Simulation summary

Task: estimate the DD-PBE0 on HSE06 geometries result for a C interstitial complexed with a substitutional As impurity in Si (charge 0, spin 1/2, about Cs symmetry, nucleus: Si with 3 Si at 2.31 to 2.37 Å and 1 As at 2.34 Å, 3.36 Å from the atom with the most spin, mean of 2 alike) (remark: sensitive to the k-mesh; the isotropic part lacks core polarization).
Answer: isotropic HFCC of ²⁹Si -34.2 MHz and ²⁹Si anisotropic HFCC A_aniso (A∥ = A_iso + 2A_aniso) -5.24 MHz